Calculated properties

Q: What does r²SCAN+U give for Li3CrO4 in P212121?
A: The shear modulus is 32 GPa and the Young's modulus is 83 GPa.

Task: estimate the r²SCAN+U result for Sr4NiTaO8 in Cmmm.
Answer: shear modulus 55 GPa and Young's modulus 144 GPa

Task: estimate the r2SCAN result for LaHfCo6B4 in Pmmm.
Answer: shear modulus 133 GPa and Young's modulus 331 GPa

Task: estimate the r²SCAN+U result for Li7W5O16 in P1.
Answer: shear modulus 48 GPa and Young's modulus 123 GPa

Q: What does PBEsol give for Zr3Ni4Sb4 in I-42m?
A: The shear modulus is 68 GPa and the Young's modulus is 171 GPa.

Task: estimate the r2SCAN result for Co4SnS8 in F-43m.
Answer: shear modulus 40 GPa and Young's modulus 104 GPa

Q: What does r²SCAN+rVV10 give for BiGeTe3 in P-31m?
A: The shear modulus is 13 GPa and the Young's modulus is 33 GPa.

Q: What does r2SCAN give for La2NCl in R-3m?
A: The shear modulus is 39 GPa and the Young's modulus is 99 GPa.

Task: estimate the r2SCAN result for Nb6NiRh in Pm-3.
Answer: shear modulus 87 GPa and Young's modulus 228 GPa

Task: estimate the r2SCAN result for RbGe3As3 in Pnma.
Answer: shear modulus 12 GPa and Young's modulus 28 GPa

Task: estimate the r2SCAN result for Ag2BeSnTe4 in I-42m.
Answer: shear modulus 17 GPa and Young's modulus 45 GPa

Q: What does r²SCAN+D4 give for Nb3Sb2Te5 in I-43m?
A: The shear modulus is 72 GPa and the Young's modulus is 175 GPa.

Q: What does r2SCAN give for SrI2 in Pnma?
A: The shear modulus is 8 GPa and the Young's modulus is 21 GPa.

Task: estimate the r2SCAN result for DyFe6GaGe5 in P-6m2.
Answer: shear modulus 83 GPa and Young's modulus 204 GPa

Q: What does r2SCAN give for Sc4FeAl3 in P4/mmm?
A: The shear modulus is 49 GPa and the Young's modulus is 123 GPa.

Task: estimate the r2SCAN result for Ca2MgO3 in P-3m1.
Answer: shear modulus 83 GPa and Young's modulus 205 GPa